Calculated properties

Q: What does r2SCAN on r2SCAN+rVV10 geometries give for a free-standing (001) film of 6 cation layers cut from β (C2/m) Ga2O3 (indexed on a 12.2 × 3.0 × 5.8 Å cell, 2×1 cell, with 2 H2O taken up on each face per 37 Å² cell) (remark: not checked against measurements)?
A: The energy relative to the bulk β (C2/m) phase and free H2O at 0 K is -38.4 meV per cation.